r²SCAN run on GePSr (P4/nmm) finished: density of states within about 0.2 eV of the Fermi energy = 0.291 states/eV per atom
GGA-PBEsol run on ordered Hf0.5Ti0.5N (R-3m) (remark: doubtful: it relaxed to a cell whose proportions differ from the given one's by over 8%) finished: density of states within about 0.4 eV of the Fermi energy = 0.379 states/eV per atom
r²SCAN run on YAuOSe (P4/nmm) finished: volume per atom = 18 Å3/atom
HSE03 run on Cs2ZnCl4F (P4/mmm) finished: calculated band gap = 0.0 eV
BEEF-vdW run on ordered K1.5Na0.5N2I (Cm) finished: density of states within about 0.2 eV of the Fermi energy = 0.673 states/eV per atom
DFT-LDA run on lead tetragermanate (C2) (remark: doubtful: it includes the strain energy of another functional's geometry) finished: heat of formation = -1.9 eV atom⁻¹
GGA-PBEsol run on hafnium germanate (Pmn2_1) finished: electron band mass = 0.36 m0
r²SCAN+D3(BJ) run on HfS3Se5V3 (Pm), with the lattice vectors of HfPt3S3Se5 finished: total magnetic moment per atom = 0.3 μB per atom
rVV10 run on VSnSSe3 (Cm) (remark: doubtful: it relaxed to a cell whose proportions differ from the given one's by over 8%) finished: wavenumber of the lowest-lying optical phonon at the Brillouin zone centre (negative if imaginary) = 25.62 1/cm
GGA-PBEsol run on Pd2ScZn (P4/mmm) finished: ρ(300 K) = 17 uOhm cm
HSE run on rubidium hexafluorohafnate (Fm-3m) (remark: doubtful: two programs disagree under PBEsol) finished: mean distance between the F site and its first-shell neighbors = 1.986 Å
r²SCAN+rVV10 run on SnGe3S4 (Pm), -1.2% biaxial strain in the (001) plane (remark: without LO-TO splitting) finished: ω_max(Γ) = 327 1/cm
HSE run on B2 AlPd finished: volume per atom = 14 Å3/atom
r²SCAN run on CGe3Si2 (I-4m2), under biaxial strain of +1% in the (001) plane, other dimensions fixed finished: average nearest-neighbour interatomic distance = 2.255 Å, min. C–1NN distance = 2.155 Å, longest C bond length in the first coordination shell = 2.155 Å
r²SCAN run on BeMgGeTe4 (I-4) (remark: without LO-TO splitting) finished: ω_max(Γ) = 435 1/cm
GGA-PBEsol run on TlSe-type InKS2 finished: hole conductivity effective mass (directional harmonic mean) = 0.976 m0, shear modulus (VRH average) = 15.49 GPa, E_Hill = 38.89 GPa, elastic tensor component C11 = 48.23 GPa, elastic tensor component C12 = 10.82 GPa
HSE run on CN3V4 (Pmm2) finished: calculated band gap = 0.0 eV
GGA-PBEsol run on Ga2PdRh3 (P2/m) finished: wavenumber of the lowest-lying optical phonon at the Brillouin zone centre (negative if imaginary) = 66.97 1/cm
r²SCAN run on As2B2Ga2PSb (P2) finished: ρ = 5.185 g/cc, average nearest-neighbour interatomic distance = 2.201 Å, lattice parameter a = 5.221 Å, unit-cell edge length b = 5.430 Å, cell parameter along the c axis = 5.238 Å, interaxial angle β in the conventional cell = 90.71 °
WC run on zinc-blende cadmium selenide, biaxially strained by +1.5% in the (111) plane finished: calculated direct gap Eg,dir = 0.465 eV; vs experiment: unstrained CdSe (sphalerite, F-43m): band gap 1.7 eV (300 K, direct)
r²SCAN run on B2NP (P-4m2), -1% uniaxial strain along [001] finished: average strain perpendicular to the loading direction = 0.204 %
RS-DDH+SOC run on BiSeBr (P63mc), +2.25% biaxial strain in the (0001) plane, other dimensions held finished: calculated band gap = 1.2 eV; vs experiment: unstrained BiSeBr (Pnma): optical gap 1.54 eV (light polarised E perpendicular to c)
DD-PBE0 run on sulfur hexafluoride (Im-3m), under 8 GPa finished: calculated direct gap Eg,dir = 14.20 eV
rVV10 run on ordered Zr0.5Hf0.5S1.5Se0.5 (P3m1) finished: hole conductivity effective mass (directional harmonic mean) = 0.310 m0, shear modulus (VRH average) = 24.26 GPa, E_Hill = 60.12 GPa, elastic tensor component C11 = 128.1 GPa, elastic tensor component C12 = 26.79 GPa